[r²SCAN on r²SCAN+rVV10 geometries] OSG (SiCOH) with one methyl group per three Si atoms (modeled as Si₃₀C₁₀O₅₅H₃₀), reaction Si-CH3 + HF → Si-F + CH4 of one molecule with one Si-CH3 bond, one site picked for a low-lying product, d(Si–C) = 1.83 Å, attacked Si bound to 3 O + 1 C, leaving C to 3 H + 1 Si, ∠Si–C–X = 110°, 111°, 112° (remark: the same calculation in r2SCAN+rVV10 missed its lab check on reaction energies; the glass is a bond-switching model): reaction energy E_rxn (w.r.t. the isolated molecule and bare glass, by-product outgassed, negative if downhill) = -1.78 eV